Computed values

When an O atom (bonded to 3 Ga; to 2 Ga without the defect; 3.89 Å from the defect) at an O vacancy holding one H (charge -1; as H on metal; the missing O was bonded to 1 In, 1 Ga and 1 Zn; nearest metals Ga at 1.8 Å, Zn at 2.1 Å, In at 2.3 Å, Zn at 2.9 Å and Zn at 3.2 Å) in amorphous InGaZnO4 of low density (5.24 g/cm³) is calculated with DFT (r2SCAN) (remark: such values missed their lab check; a learned potential made the glass; it may ionize in a larger cell; metals trap two of the electrons, and in HSE06 such forms are almost never as stable as charge +1), the quadrupole coupling C_Q of ¹⁷O is 3.16 MHz and the field-gradient asymmetry η is 0.60.